compound, symmetry, system, theory, remark, result
"monoclinic (P21/c) HfO2 with Y on 6.25% of the cation sites, Ce on 3.12% of the cation sites and compensating vacancies on 1.56% of the O sites", -, "stress-free, one quasi-random Hf29Y2CeO63 cell", DFT (r2SCAN), -, minimum pseudocubic lattice parameter 5.144 angstrom; median of the three pseudocubic lattice parameters 5.204 angstrom; long-axis lattice parameter of the pseudocubic cell 5.312 angstrom
rhombohedral TiBaO3, #160, interstitial argon (Ar_i), DFT (r2SCAN), -, Bader charge on Ar for defect charge state q = +4 -0.01 e
5-layer stack of BN in Ab Bc Ca Bc Ab stacking, -, "sites lettered from the bottom, anions in capitals", r2SCAN+rVV10, -, distance between neighboring atomic planes at the interface of layers 1 and 2 from the bottom 3.277 angstrom; distance between neighboring atomic planes at the interface of layers 2 and 3 from the bottom 3.264 angstrom; distance between neighboring atomic planes at the interface of layers 3 and 4 from the bottom 3.264 angstrom; distance between neighboring atomic planes at the interface of layers 4 and 5 from the bottom 3.277 angstrom
Ga3≡N• dangling bond near the HfO2/GaN(0001) interface, -, "1.1 Å into the GaN from interface 2, the N face, (000-1), of GaN against HfO2, total charge 0, reaction: N• + H2 → N-H + H", HISS + transition-state theory with a kT/h prefactor, "one path at one site in one model; the released atom ends up bonded, not free; may include a change elsewhere in the stack; not checked against measurements", log10 of the ZPE-corrected reverse rate constant in s⁻¹ at 125 °C -5.4; log10 of the ZPE-corrected reverse rate constant in s⁻¹ at 400 °C 2.3